Simulation summary

- 1T-HfSe2 in P-3m1, #164: PET-OMat-S+D3(BJ) (machine-learned potential) (remark: without LO-TO splitting) highest-frequency Γ mode without LO–TO splitting 220 cm⁻¹
- CsCl-type PdLi in Pm-3m, #221: PET-OMAD-S (machine-learned potential) (remark: without LO-TO splitting) highest-frequency Γ mode without LO–TO splitting 388 cm⁻¹
- Ga2AlN3 in Immm, -2% uniaxial strain along [100]: GGA-PBEsol (remark: without LO-TO splitting) highest-frequency Γ mode without LO–TO splitting 625 cm⁻¹
- SrSe in Fm-3m, on the lattice of CaSe: GGA-PBEsol (remark: without LO-TO splitting) highest-frequency Γ mode without LO–TO splitting 185 cm⁻¹
- Hg2STe in P-4m2, #115: LDA (remark: without LO-TO splitting) highest-frequency Γ mode without LO–TO splitting 224 cm⁻¹
- BaMgSe2 in R-3m, #166, at 2 GPa: MACE-MPA-0 (machine-learned potential) (remark: without LO-TO splitting) highest-frequency Γ mode without LO–TO splitting 238 cm⁻¹
- BaSe3 in P-421m, #113: PET-OMAD-S (machine-learned potential) (remark: without LO-TO splitting) highest-frequency Γ mode without LO–TO splitting 245 cm⁻¹
- rock-salt TiN in Fm-3m, at 6 GPa: GFN1-xTB (tight binding) (remark: without LO-TO splitting) highest-frequency Γ mode without LO–TO splitting 306 cm⁻¹